Task: estimate the r2SCAN meta-GGA result for Al₂Zr₂Sc in P4/mbm.
Answer: electronic DOS at the Fermi energy 1.09 per eV per atom

Q: What does r2SCAN meta-GGA give for CeNa₃Sb₂S₆ in C2/m?
A: The saturation magnetic polarisation Js is 0.041 T.

Q: What does r2SCAN meta-GGA give for SrRu2GeN in Cmcm?
A: The Ru–N nearest-neighbor distance is 1.85 Å, the Ru–Ge nearest-neighbor distance is 2.54 Å and the Sr–N nearest-neighbor distance is 2.75 Å.

Q: What does r2SCAN meta-GGA give for PdWB in Cmcm?
A: The imaginary part of the dielectric constant due to interband transitions at 0.5 eV is 37, the imaginary part of the dielectric constant due to interband transitions at 0.75 eV is 38, the imaginary part of the dielectric constant due to interband transitions at 1 eV is 36, the imaginary part of the dielectric constant due to interband transitions at 1.25 eV is 36, the imaginary part of the dielectric constant due to interband transitions at 1.5 eV is 34 and the imaginary part of the dielectric constant due to interband transitions at 2 eV is 29.

Task: estimate the r2SCAN meta-GGA result for Ga₆Fe₆Tm in Immm.
Answer: mean atoms-in-molecules (AIM) charge on Tm 1.55 e, mean atoms-in-molecules (AIM) charge on Fe -0.09 e and mean atoms-in-molecules (AIM) charge on Ga -0.16 e

Task: estimate the r2SCAN meta-GGA result for Au₂Pd₆B in Fm3̄m.
Answer: D(EF) with spin-orbit interaction 0.29 per eV per atom

Q: What does r2SCAN meta-GGA give for InNbFe₂ in P4/mmm?
A: The Fe–In nearest-neighbor distance is 2.71 Å and the Fe–Nb nearest-neighbor distance is 2.71 Å.

Q: What does r2SCAN meta-GGA give for Ga₃IrNi₄Y₂ in P4̄m2?
A: The Ni–Ga nearest-neighbor distance is 2.37 Å, the Ni–Ir nearest-neighbor distance is 2.45 Å and the Y–Ni nearest-neighbor distance is 2.97 Å.

Task: estimate the r²SCAN shifted to the HSE06 gap result for Rb3Hg2Cl2F5 in I4/mmm.
Answer: photon energy at which the direct absorption coefficient reaches 1 μm⁻¹ 4.36 eV, calculated blueshift of the absorption onset from the bandgap 1.36 eV, photon energy at which the direct absorption coefficient reaches 10 μm⁻¹ 4.77 eV, α_dir(589 nm) 0.00 per μm and photovoltaic efficiency limit of a 0.5 μm film from direct optical transitions 0.0 %

Q: What does r²SCAN+rVV10 give for MgSO₃·6H₂O in R3?
A: The bulk modulus is 36 GPa.

Task: estimate the r²SCAN+U result for CoLa₂GeO₆ in R3̄.
Answer: in-plane (ab) hole effective mass 3.1 mₑ and m*h,∥c 3.7 mₑ

Task: estimate the r2SCAN meta-GGA result for Mo₇V₅ in C2/m.
Answer: width of the hyperbolic frequency range 0.00 eV and absorptive part ε2 of the interband dielectric function averaged from 800 to 2500 nm 44

Task: estimate the r2SCAN meta-GGA result for Ir₂NbTaGe₂ in Pm.
Answer: C11 335 GPa, C12 128 GPa, C13 169 GPa, C22 335 GPa, C23 169 GPa and C33 294 GPa

Q: What does r2SCAN meta-GGA give for Ni₉Hf₂As in P4/mmm?
A: The Hf 5d orbital occupancy per atom is 3.2, the Hf 5d-band center vs. EF (occupied states) is -3.50 eV, the Ni 3d orbital occupancy per atom is 8.9, the Ni 3d-band center vs. EF (occupied states) is -2.24 eV, the As 4s orbital occupancy per atom is 1.7 and the As 4s-band center vs. EF (occupied states) is -12.78 eV.

Task: estimate the r2SCAN meta-GGA result for TlSr in Pm3̄m.
Answer: mean atoms-in-molecules (AIM) charge on Sr 1.30 e and mean atoms-in-molecules (AIM) charge on Tl -1.30 e

Task: estimate the r²SCAN+U shifted to the HSE06 gap result for CoPtF6 in P-31c.
Answer: zero-frequency electronic refractive index 1.80, optical permittivity ε_opt 3.23, real part of the complex refractive index at 589 nm 1.85, Δn(λ → ∞) 0.030, Δn at 589 nm 0.041 and reciprocal dispersive power 19